First-principles data

bare Mo(110) versus α-cristobalite SiO2(101) with 4.9 single silanols per nm², initial uptake of MoCl5 with no inhibitor, precursor at 10 Pa by transition-state theory on rev-vdW-DF2//r2SCAN+rVV10 (no better than guessing on published processes) (remark: this method missed its lab check on sticking probabilities; first steps on ideal surfaces, not a film's selectivity; this approach missed its lab check on selectivity; uptake on Mo(110) may be too high; uptake on hydroxylated cristobalite may be too high) → log10 of the uptake rate on Mo(110) over that on hydroxylated cristobalite (250 °C) 0.0, log10 of the uptake rate on Mo(110) over that on hydroxylated cristobalite (400 °C) 0.2, log10 of the uptake rate on Mo(110) over that on hydroxylated cristobalite (550 °C) 0.8